reaction Ni(EtCp)2(g) + Si2H6(g) → NiSi2(s) + 2 cyclo[C(CCH2)CHCHCHCH](g) + 6 H2(g) by rev-vdW-DF2 (remark: this method missed its lab check, putting depositions too far uphill) → electronic energy of reaction 3.70 eV, reaction free energy at 200 °C with each gas at 1 bar -0.73 eV, reaction free energy at 300 °C with each gas at 1 bar -1.47 eV, reaction free energy at 400 °C with each gas at 1 bar -2.22 eV
reaction Ru(Me-amd)2(CO)2(g) + 1/8 chd(g) → Ru(s) + 2 CH3NC(CH3)NCH2(g) + 2 CO(g) + 3/4 CH4(g), Me-amd: N,N'-dimethylacetamidinate, chd: 1,3-cyclohexadiene by optB88-vdW//rev-vdW-DF2 (remark: this method missed its lab check, putting depositions too far uphill) → electronic energy of reaction 3.83 eV, reaction free energy at 200 °C with each gas at 1 bar 0.91 eV, reaction free energy at 300 °C with each gas at 1 bar 0.38 eV, reaction free energy at 400 °C with each gas at 1 bar -0.16 eV
reaction Rh(C2H4)2Cp(g) + 10 O2(g) → Rh(s) + 9 CO2(g) + 9/2 H2(g) + 2 H2O(g) by RPBE//rev-vdW-DF2 (remark: this method missed its lab check, putting depositions too far uphill) → electronic energy of reaction -40.40 eV, reaction free energy at 200 °C with each gas at 1 bar -43.20 eV, reaction free energy at 300 °C with each gas at 1 bar -43.68 eV, reaction free energy at 400 °C with each gas at 1 bar -44.18 eV
the reaction Ti(N(CH3)2)4(g) + 2 SiH2Cl2(g) → TiSi2(s) + 4 CH3NCH2(g) + 2 H2(g) + 4 HCl(g) by optB88-vdW//rev-vdW-DF2 (remark: this method missed its lab check, putting depositions too far uphill) → electronic energy of reaction 8.33 eV, reaction free energy at 200 °C with each gas at 1 bar 3.12 eV, reaction free energy at 300 °C with each gas at 1 bar 2.19 eV, reaction free energy at 400 °C with each gas at 1 bar 1.25 eV
reaction Mo(PhEt)2(g) + 8 HCHO(g) → Mo(s) + 8 C2H2(g) + 8 CO(g) + 10 H2(g), PhEt: ethylbenzene by optB88-vdW//rev-vdW-DF2 (remark: this method missed its lab check, putting depositions too far uphill) → electronic energy of reaction 22.12 eV, reaction free energy at 200 °C with each gas at 1 bar 7.80 eV, reaction free energy at 300 °C with each gas at 1 bar 5.34 eV, reaction free energy at 400 °C with each gas at 1 bar 2.86 eV
reaction Co(iPr-dad)2(g) + Al(C2H5)3(g) → CoAl(s) + 9 C2H4(g) + 4 HCN(g) + 7/2 H2(g), iPr-dad: 1,4-diisopropyl-1,4-diazabutadiene by r²SCAN+rVV10//rev-vdW-DF2 (remark: this method missed its lab check, putting depositions too far uphill) → electronic energy of reaction 14.08 eV, reaction free energy at 200 °C with each gas at 1 bar 1.99 eV, reaction free energy at 300 °C with each gas at 1 bar -0.18 eV, reaction free energy at 400 °C with each gas at 1 bar -2.34 eV
reaction Ti(N(CH3)2)2Cl2(g) + 3 Al(CH3)3(g) → Al3Ti(s) + 2 CH3NCH2(g) + 9/2 C2H6(g) + 2 HCl(g) by r²SCAN+rVV10//rev-vdW-DF2 (remark: this method missed its lab check, putting depositions too far uphill) → electronic energy of reaction 1.98 eV, reaction free energy at 200 °C with each gas at 1 bar 0.20 eV, reaction free energy at 300 °C with each gas at 1 bar -0.17 eV, reaction free energy at 400 °C with each gas at 1 bar -0.52 eV
reaction 4 CoSi(s) + [CoCl2]2(g) → 3 Co2Si(s) + SiCl4(g) by rev-vdW-DF2 (remark: this method missed its lab check, putting depositions too far uphill) → electronic energy of reaction -3.64 eV, reaction free energy at 200 °C with each gas at 1 bar -3.27 eV, reaction free energy at 300 °C with each gas at 1 bar -3.19 eV, reaction free energy at 400 °C with each gas at 1 bar -3.11 eV
reaction Ta((CH3)3CN)(N(CH3)2)3(g) → Ta(s) + CH3C(CH2)CH3(g) + 3 CH3NCH2(g) + 2 H2(g) + 1/2 N2(g) by optB88-vdW//rev-vdW-DF2 (remark: this method missed its lab check, putting depositions too far uphill) → electronic energy of reaction 5.82 eV, reaction free energy at 200 °C with each gas at 1 bar 1.16 eV, reaction free energy at 300 °C with each gas at 1 bar 0.34 eV, reaction free energy at 400 °C with each gas at 1 bar -0.48 eV
reaction Ni(iPr-amd)2(g) + SiH3N(CH3)2(g) → NiSi(s) + 2 CH3CH(CH3)NCHCH3(g) + 2/3 CH2CCH2(g) + CH3NCH2(g) + 2 CH3CN(g) + 11/3 H2(g), iPr-amd: N,N'-diisopropylacetamidinate by optB88-vdW//rev-vdW-DF2 (remark: this method missed its lab check, putting depositions too far uphill) → electronic energy of reaction 4.41 eV, reaction free energy at 200 °C with each gas at 1 bar -1.89 eV, reaction free energy at 300 °C with each gas at 1 bar -3.00 eV, reaction free energy at 400 °C with each gas at 1 bar -4.10 eV
the reaction MoF5(g) + 13/2 SiHCl3(g) → MoSi2(s) + 13/4 SiCl4(g) + 5/4 SiF4(g) + 13/2 HCl(g) by optB88-vdW//rev-vdW-DF2 (remark: this method missed its lab check, putting depositions too far uphill) → electronic energy of reaction -1.40 eV, reaction free energy at 200 °C with each gas at 1 bar -2.98 eV, reaction free energy at 300 °C with each gas at 1 bar -3.29 eV, reaction free energy at 400 °C with each gas at 1 bar -3.60 eV
the reaction Ru(EtCp)2(g) + SiCl4(g) + H2(g) → RuSi(s) + 2 cyclo[C(CHCH3)CHCHCHCH](g) + 4 HCl(g) by RPBE//rev-vdW-DF2 (remark: this method missed its lab check, putting depositions too far uphill) → electronic energy of reaction 3.61 eV, reaction free energy at 200 °C with each gas at 1 bar 0.88 eV, reaction free energy at 300 °C with each gas at 1 bar 0.37 eV, reaction free energy at 400 °C with each gas at 1 bar -0.13 eV